Calculated properties

At the r²SCAN molecular dynamics level, a recoiling Mg atom in magnesium oxide (MgO) [Fm-3m, #225] (struck atom bonded to 6 O, 81 eV transferred, single event, 184 atoms per cell, 0 K, initial momentum along [-1 -0.15 0.14], 12° off the direction to a bonded atom, O lying 2.0 Å downrange at a lateral offset of 0.4 Å) shows an excess potential energy over the defect-free crystal at t = 3.11 fs of 8.20 eV, an excess potential energy over the defect-free crystal at t = 4.47 fs of 23.95 eV, an excess potential energy over the defect-free crystal at t = 7.07 fs of 23.38 eV, an excess potential energy over the defect-free crystal at t = 10.05 fs of 32.34 eV, an excess potential energy over the defect-free crystal at t = 15.16 fs of 26.78 eV and an excess potential energy over the defect-free crystal at t = 22.86 fs of 39.01 eV. At the r²SCAN molecular dynamics level, a recoiling S atom in tungsten disulfide (WS2) (2H polytype, bonded to 3 W, 150-atom cell at 0 K, at r2SCAN+rVV10's lattice, kicked about 3° off the line of one of its bonds, towards that neighbour, 3° from pointing at a bonded neighbour, 47° from the c axis, on a line that passes 0.1 Å from the W atom 2.4 Å ahead, one trajectory after a recoil of 17.2 eV) shows an excess potential energy over the defect-free crystal at t = 4.48 fs of 2.44 eV, an excess potential energy over the defect-free crystal at t = 5.68 fs of 4.35 eV, an excess potential energy over the defect-free crystal at t = 8.42 fs of 10.80 eV, an excess potential energy over the defect-free crystal at t = 11.9 fs of 15.06 eV, an excess potential energy over the defect-free crystal at t = 17.38 fs of 4.01 eV and an excess potential energy over the defect-free crystal at t = 26.62 fs of 1.90 eV.